CeTeCl (space group P4/nmm)
functional: r2SCAN+rVV10
m$_e$*: 1.50 m_e

SrCa2HgF8 (space group Pmmm)
functional: DFT-r2SCAN
m$_e$*: 0.90 m_e

RaPb$_3$F$_8$ (space group I4/mmm)
functional: DFT-r2SCAN
m$_e$*: 1.60 m_e

Sr$_3$ZrTi$_2$O$_9$ (space group C2/m)
functional: DFT-r2SCAN
m$_e$*: 0.80 m_e

Rb8IBr4Cl3 (space group R-3m)
functional: r2SCAN+rVV10
m$_e$*: 0.40 m_e

Rb$_3$PaO$_4$ (space group Cmmm)
functional: DFT-r2SCAN
m$_e$*: 0.75 m_e

Sr$_3$CePu$_2$N$_6$ (space group C2/m)
functional: DFT-r2SCAN
m$_e$*: 3.00 m_e

C10H10AuClN2S2 (space group C2/c)
functional: r2SCAN+rVV10
m$_e$*: 3.90 m_e